With r2SCAN+rVV10, we obtain for the (101) surface of BaAgSeF (P4/nmm) a surface formation energy of 0.72 J/m².

With DFT-r2SCAN, we obtain for the (210) surface of MgCu2-type GdAl<sub>2</sub> a surface formation energy of 1.44 J/m².

With DFT-r2SCAN, we obtain for the (20-1) surface of Li<sub>5</sub>Mg<sub>2</sub>Ag<sub>5</sub> (C2/m) a surface formation energy of 0.74 J/m².

Calculations on the (100) surface of BaInO<sub>3</sub> (Pm-3m) with DFT-r2SCAN yield a surface formation energy of 0.95 J/m².

Calculations on the (111) surface of BaW2O6 (C2/m) with DFT-r2SCAN yield a surface formation energy of 0.63 J/m².

Calculations on the (011) surface of Na3SbO4 (P2/c) with r2SCAN+rVV10 yield a surface formation energy of 0.86 J/m².

Calculations on the (111) surface of AuCu3-type YIn<sub>3</sub> (Pm-3m) with DFT-r2SCAN yield a surface formation energy of 0.68 J/m².

Calculations on the (111) surface of orthorhombic CaBi<sub>2</sub>Nb<sub>2</sub>O<sub>9</sub> with r2SCAN+rVV10 yield a surface formation energy of 1.11 J/m².

With r2SCAN+rVV10, we obtain for the (110) surface of Ag2CuAsS4 (I-4) (remark: perhaps lowered by a distortion) a surface formation energy of 0.56 J/m².

With DFT-r2SCAN, we obtain for the (105) surface of CaCo<sub>2</sub>P<sub>2</sub> (I4/mmm) a surface formation energy of 1.17 J/m².

With DFT-r2SCAN, we obtain for the (104) surface of TbMn<sub>2</sub>Ge<sub>2</sub> (I4/mmm) a surface formation energy of 1.21 J/m².

With r2SCAN+rVV10, we obtain for the (310) surface of AuPb<sub>2</sub>Sn (I-42m) a surface formation energy of 0.63 J/m².